{"formula": "NbRuAs", "sg": "Pnma", "xc": "r2SCAN meta-GGA", "volume [Å³ per atom]": 15.3}
{"formula": "TaPt₈", "sg": "I4/mmm", "xc": "r2SCAN meta-GGA", "unscreened plasma energy of free electrons [eV]": 5.88, "least unscreened plasma energy over polarisations [eV]": 5.76, "plasmonic quality −ε1/ε2 at 633 nm": 0.24, "sunlight absorbed by an opaque piece [%]": 32, "daylight through a 10 nm film [%]": 16, "width of hyperbolic range [eV]": 0.00}
{"formula": "Zr₈C₄O₃", "sg": "C2/m", "xc": "r2SCAN meta-GGA", "shear modulus [GPa]": 125, "Young's modulus [GPa]": 310, "Poisson ratio": 0.24, "density [g/cm³]": 6.80, "hydrostatic bulk modulus [GPa]": 201, "universal anisotropy index": 0.06}
{"formula": "NpRu2Si2", "sg": "I4/mmm", "xc": "r2SCAN meta-GGA", "interband ε2 (3 eV)": 12, "interband ε2 (5 eV)": 9.7}